Computed values

formula, symmetry, case, measured, theory, remark, result
MgCo2O3, C2/m, -, -, DFT (r2SCAN), -, V/N 9.3 Å³/atom
Ge2SiN4, I-42d, "uniaxially strained by +2% along [001], zero transverse strain", -, DFT (r2SCAN), -, median optical transition energy 9.134 eV; axial stress under uniaxial loading (tensile positive) 6.636 GPa
MgHfTiO5, Cmc2_1, -, -, DFT (r2SCAN), -, theoretical band gap 3.70 eV
NaNCO, Cmcm, -, -, r2SCAN+rVV10, -, Voigt–Reuss–Hill shear modulus 13.08 GPa; aggregate Young's modulus Y (VRH) 34.64 GPa; νH 0.324; polycrystalline longitudinal sound velocity 5.067 km/s; transverse sound velocity vt of the polycrystalline aggregate 2.584 km/s
Cs2K3AuO2Te, P-4m2, -, -, r2SCAN+D3(BJ)-ATM, -, V/N 33.3 Å³/atom
Mn2CuIn, F-43m, -, -, DFT (r2SCAN), -, formation energy -0.04 eV atom⁻¹
Ba2CuO3, Immm, -1.6% isotropic strain within the (001) plane, -, DFT (r2SCAN), -, V/N 16.7 Å³/atom
Ba3GeO, Pm-3m, -, -, DFT (r2SCAN), -, "mass density 5.368 g/cm3; average nearest-neighbour interatomic distance 2.907 angstrom; lattice parameter a 5.370 angstrom; ⟨dNN⟩ (Ge site, 12-fold coordination) 3.797 angstrom"
ZrBi, P2_13, -, -, hybrid DFT (HSE06), -, formation energy -0.52 eV atom⁻¹
Cr2PdTe6, P-31m, at 8 GPa, -, PBEsol+DMFT, -, largest paramagnetic-state d-shell local moment at long times 2.836 μB; maximum instantaneous local moment of a d shell 3.155 μB
TaMo2, Fd-3m, on the lattice of TaCr2, -, rev-vdW-DF2+SOC, -, electronic density of states near the Fermi level (within about 0.2 eV) 1.124 states/eV per atom
Pb2CoWO6, C2/m, -, -, DFT (r2SCAN), -, V/N 12.6 Å³/atom
PtCd8, I4/mmm, -, -, DFT (r2SCAN), doubtful: the cell is unstable against strain in DFT, stiffness matrix element C11 66.22 GPa; stiffness matrix element C12 87.83 GPa; stiffness matrix element C13 58.47 GPa; stiffness matrix element C33 97.55 GPa; stiffness matrix element C44 -8.75 GPa
CsCl-type YZn, -, -, "band gap 0 eV (a metal, no gap)", DFT (LDA), -, theoretical band gap 0.00 eV
IrCuN4, Cmmm, -, -, SevenNet-l3i5 (machine-learned potential), without LO-TO splitting, maximum zone-center phonon frequency (no LO-TO splitting) 695 cm^-1
Hf2NbTl, Cmcm, -, -, hybrid DFT (HSE06), -, theoretical band gap 0.00 eV
In4CuO7, C2/m, at 16 GPa, -, DFT (PBEsol), -, V/N 10.9 Å³/atom
NaLi2LaBi2, P-3m1, -, -, optB88-vdW, -, V/N 26.1 Å³/atom
Ta5WMn4, P4/mmm, at 3 GPa, -, hybrid DFT (HSE06), -, V/N 14.5 Å³/atom
YBiO2Se, Cmcm, "+2.4% biaxial strain in the (100) plane, other dimensions held", -, M06-SX, -, theoretical Eg (direct) 2.822 eV
Hf2Ti4NiSb, Pm, +0.8% isotropic strain within the (100) plane, -, hybrid DFT (HSE06), -, "electronic density of states near the Fermi level (within about 0.2 eV) 0.648 states/eV per atom; strain energy Es 1.627 meV per atom; average in-plane normal stress (+ tensile, − compressive) 1.794 GPa"
Co7Al, Fm-3m, -, -, TM, -, electronic density of states near the Fermi level (within about 0.2 eV) 0.822 states/eV per atom; spin polarisation in the vicinity of the Fermi level -51.42 %; largest on-site spin moment 1.629 μB
CeIrAl4Ga2, P4/mmm, -, -, DFT (PBEsol), "doubtful: the average over energy may be far from the value at the Fermi level itself, and can even change the other way", electronic density of states near the Fermi level (within about 0.2 eV) 0.893 states/eV per atom
FeMnPt3Ni, P4mm, at 2 GPa, -, PET-OMat-S (machine-learned potential), not the ground state, V/N 13.1 Å³/atom
VCo4Ga3, Cmcm, -, -, DFT (PBEsol), -, V/N 11.5 Å³/atom
Sr2LaFe3O9, P-3m1, -0.5% isotropic strain within the (0001) plane, -, PBEsol+DMFT, -, theoretical band gap 0.00 eV
AuIn2, Pnma, -0.8% biaxial strain in the (100) plane, -, DFT (r2SCAN), -, largest In–ligand distance in the first coordination shell 3.658 angstrom; lattice strain Δd/d0 of the (100) planes 1.125 %
SbBi3, Im-3m, -, -, hybrid DFT (HSE06), -, theoretical band gap 0.00 eV
ZrTaSn2S8, P2/m, +2.4% isotropic strain within the (100) plane, -, r2SCAN+D3(BJ), -, V/N 23.1 Å³/atom
Pb2SnZnTe4, R-3m, -, -, SevenNet-0 (machine-learned potential), without LO-TO splitting, maximum zone-center phonon frequency (no LO-TO splitting) 137 cm^-1
CaCo2Ga2, I4/mmm, -, -, MS0, -, electronic density of states near the Fermi level (within about 0.2 eV) 0.426 states/eV per atom
CrCl2, Cmc21, -, -, r2SCAN+D3(BJ), not the ground state, bulk elastic modulus 22 GPa